Simulation summary

| compound | system | theory | remark | min E_seg vs. substitutional solute in bulk Ir (E_seg < 0: segregation favored) [eV] |
|---|---|---|---|---|
| F at the Σ11 (113)[11̄0] symmetric tilt grain boundary of fcc Ir | A = 0.86 nm² per solute | r2SCAN | this method missed its lab check | -1.23 |